## C₂₂H₁₄N₂ (space group P2₁/c), at a pressure of 3 GPa
PET-MAD-S 1.6+D3(BJ) (machine-learned potential) results
remark: without LO-TO splitting
maximum zone-center phonon frequency (no LO-TO splitting): 3558 1/cm

## MgMn₃Te₄ (space group P4̄3m)
PBEsol results
remark: not the ground state; without LO-TO splitting
maximum zone-center phonon frequency (no LO-TO splitting): 241 1/cm

## CoPtAgCu (space group Pmm2)
PBEsol results
remark: without LO-TO splitting
maximum zone-center phonon frequency (no LO-TO splitting): 240 1/cm

## CrMn₃ (space group Pm3̄m)
MEAM (force field) results
remark: without LO-TO splitting
maximum zone-center phonon frequency (no LO-TO splitting): 187 1/cm

## C4H6N4O4 (space group R-3)
MACE-MPA-0+D3(BJ) (machine-learned potential) results
remark: doubtful: it relaxed to a cell whose proportions differ from the given one's by over 8%; without LO-TO splitting
maximum zone-center phonon frequency (no LO-TO splitting): 3336 1/cm

## Pb₄BiSbBr₂ (space group P2/m)
PET-OMat-S (machine-learned potential) results
remark: without LO-TO splitting
maximum zone-center phonon frequency (no LO-TO splitting): 109 1/cm

## RhAu₄ (space group Immm)
SevenNet-l3i5 (machine-learned potential) results
remark: without LO-TO splitting
maximum zone-center phonon frequency (no LO-TO splitting): 140 1/cm

## KNaLiAg₃P₂ (space group R3m)
PBEsol results
remark: without LO-TO splitting
maximum zone-center phonon frequency (no LO-TO splitting): 344 1/cm

## TeAsBr (space group P2₁/m)
PET-OMat-S+D3(BJ) (machine-learned potential) results
remark: without LO-TO splitting
maximum zone-center phonon frequency (no LO-TO splitting): 225 1/cm

## U₃Si (triuranium silicide) (space group I4/mmm), initial space group Fmmm, No. 69
PBEsol results
remark: without LO-TO splitting
maximum zone-center phonon frequency (no LO-TO splitting): 305 1/cm

## Ti₂CoPd₃Ge₃ (space group Amm2)
SevenNet-l3i5 (machine-learned potential) results
remark: without LO-TO splitting
maximum zone-center phonon frequency (no LO-TO splitting): 259 1/cm

## ordered Mg₀.₅Zn₀.₅S₀.₅Se₀.₅ (space group R3m)
PBEsol results
remark: without LO-TO splitting
maximum zone-center phonon frequency (no LO-TO splitting): 346 1/cm